Calculated properties

Q: What does ωB97M-V//ωB97X-D3(BJ) give for dissociative ionization of gas-phase WH$_{2}$ by electron impact to give WH⁺ + H + 2e⁻ (remark: not checked against measurements)?
A: The thermochemical threshold E$_{th}$(0 K) is 10.83 eV.

Q: What does scalar-relativistic r2SCAN give for an isolated neutral Cd–Hf atom pair (lowest-energy spin-unrestricted solution found)?
A: The S² expectation value at an internuclear distance of 1.5 Å is 6.01, the S² expectation value at an internuclear distance of 1.6 Å is 6.01, the S² expectation value at an internuclear distance of 1.8 Å is 6.01, the S² expectation value at an internuclear distance of 2 Å is 6.01, the S² expectation value at an internuclear distance of 2.2 Å is 2.22 and the S² expectation value at an internuclear distance of 2.4 Å is 2.21.

Q: What does r2SCAN ΔSCF give for an O atom (neighbours Ga at 1.77 Å (which has 4 O), Ga at 1.79 Å (4 O); 2.46 Å from the defect) at an O vacancy (charge 0; the missing O was bonded to 1 In, 2 Ga and 1 Zn; nearest metals Ga at 1.6 Å, In at 2.1 Å, Ga at 2.2 Å, Zn at 2.5 Å and Ga at 2.9 Å) in low-density non-crystalline InGaZnO$_{4}$ (mass density 4.75 g/cm³) (remark: not checked against measurements; a learned potential made the glass)?
A: The O 1s BE shift vs. mean O BE of the defect-free film is -0.93 eV.

Task: estimate the transition-state theory on ωB97M(2)//PBE0-D3(BJ) result for the gas-phase reaction SiH3Cl + HF → SiH2FCl + H2 (remark: not checked against measurements; the barrier from the reactants' complex may be much higher).
Answer: log10 of the pseudo-first-order rate constant in s⁻¹ at 100 Pa of co-reactant and 200 °C -10.1, log10 of the pseudo-first-order rate constant in s⁻¹ at 100 Pa of co-reactant and 300 °C -7.8 and log10 of the pseudo-first-order rate constant in s⁻¹ at 100 Pa of co-reactant and 400 °C -6.1

Q: What does r²SCAN give for RuAl (space group Pm-3m) (under a constant hydrostatic pressure of 4 GPa, in shear on (110) along [001], other stresses relaxed, stress and strain counted from the hydrostatic state) (remark: run without spin, though a magnetic state lies lower at the highest stress; past the first instability in r2SCAN)?
A: The lowest phonon frequency at 21% shear strain (small-supercell wavevectors, translational modes excluded, negative if imaginary) is -2.29 THz.

Task: estimate the r2SCAN+rVV10 result for HfBr$_{4}$(ads) on a-SiO$_{2}$, Si-CH$_{3}$ site density 4.1 /nm² (molecularly adsorbed at 0.69 per nm²) (remark: not checked against measurements; one small patch, and a learned potential made the glass).
Answer: binding energy to the surface (negative if bound) -0.89 eV

Q: What does rev-vdW-DF2 give for atomic C adsorbed on Si-terminated C54-TiSi2(111) precovered with 13.2 Si per nm² (1.36 nm² cell) (remark: this method missed its lab check on clean surfaces; the search may have missed a lower arrangement of the layer)?
A: The reaction energy of formation from gaseous CH$_{4}$ and gaseous H$_{2}$ is 1.46 eV.

Task: estimate the r²SCAN result for vacancy-compensated Ca-doped ZrO$_{2}$ (monoclinic, P21/c) with 9.38% Ca on cation sites and 4.69% vacancies on O sites (σ = 0, single SQS configuration, Zr$_{29}$Ca$_{3}$O$_{61}$) (remark: not checked against measurements).
Answer: average high-frequency dielectric constant ε$_{∞}$ 4.63

Task: estimate the HSE06-D3(BJ)//r2SCAN+rVV10 result for the reaction O-H* + ZrCl4 → O-ZrCl3* + HCl (first ligand exchange) on hydroxylated α-Al2O3(0001), with 15.3 bridging OH per nm² (1.37 nm² cell) (remark: not checked against measurements).
Answer: energy of adsorption before reaction, with negative values for bound states -2.97 eV and energy change from the separated reactants to the separated products, at the energetically preferred site found -2.11 eV

Q: What does r²SCAN give for CaCu5-type YCu$_{5}$ (space group No. 191) (remark: not checked against measurements)?
A: The (ρ₀λ)_a, constant mean free path is 13.4 ×10⁻¹⁶ Ω m², the ρ₀λ product along c (constant mean free path approximation) is 6.11 ×10⁻¹⁶ Ω m² and the direction-averaged ρ₀λ product (constant mean free path approximation) is 9.59 ×10⁻¹⁶ Ω m².

Q: What does HSE06-D3(BJ)//r2SCAN+rVV10 with a CCSD(T) cluster correction give for the etch step (*Si)2(*SiCl)SiCl + H2O(g) → (*Si)2(*SiCl)Si(OH) + HCl(g) (H2O replacing Cl) on Si(100)-(2×1), with one Cl on each dimer atom (1.18 nm² cell) (remark: not checked against measurements)?
A: The energy change on adsorption of the intact reactant (negative if bound) is -0.29 eV, the E(separated products) − E(separated reactants) is 0.16 eV, the E(adsorbed products) − E(separated reactants) is 0.22 eV and the E$_{des}$ of the gaseous product is -0.06 eV.

Task: estimate the r2SCAN+rVV10 result for cation-codoped polar orthorhombic ZrO$_{2}$ containing Lu (6.25% of cation sites) and Ta (6.25% of cation sites) (zero stress, single Zr$_{28}$Lu$_{2}$Ta$_{2}$O$_{64}$ SQS, single domain, axis 1 ∥ long axis, axis 3 ∥ P (fluorite reference)) (remark: not checked against measurements).
Answer: piezoelectric coefficient e$_{33}$ -1.63 C/m2, piezoelectric coefficient e$_{31}$ -1.74 C/m2, piezoelectric coefficient e$_{32}$ -1.83 C/m2, piezoelectric coefficient e$_{15}$ -0.25 C/m2 and piezoelectric coefficient e$_{24}$ 0.75 C/m2